HSE gives a vacancy of Ga next to a vacancy of N in wurtzite GaN (P63mc) (charge -1, spin 1/2, about C1 symmetry, nucleus: Ga with 4 N at 1.92 to 1.96 Å, 1.92 Å from the atom with the most spin, the higher in isotropic coupling's size of 2 such) a ⁶⁹Ga quadrupole coupling constant of 11.8 MHz, a nuclear quadrupole coupling asymmetry η of 0.36, an atomic spin population (Voronoi partitioning) of -0.004 electrons, an integrated s spin density inside the atomic PAW sphere of -0.006 electrons, a N_p↑ − N_p↓ in the atom's PAW sphere of -0.011 electrons and a d-orbital spin population in the atom's PAW sphere of 0.009 electrons. DD-PBE0 on HSE06 geometries gives C on O's site next to C on O's site in β-Ga2O3 (C2/m) (charge -1, spin 1/2, on the O site with 3 Ga at a mean 1.87 Å and the O site with 3 Ga at a mean 1.87 Å, about C2h symmetry, nucleus: Ga with 3 O at 1.85 to 1.87 Å and 1 C at 1.99 Å, 1.99 Å from the atom with the most spin, mean of 4 alike) a ⁶⁹Ga quadrupole coupling constant of -22.1 MHz and an atomic spin population (Voronoi partitioning) of 0.067 electrons.